GeSi3 in P-4m2, Al on Ge's site, an ordered alloy / HSE06 / distance from the Al atom to its nearest neighbour, Si (charge 0) 2.41 Å / displacement of the Al atom from the lattice site (charge 0) 0.02 Å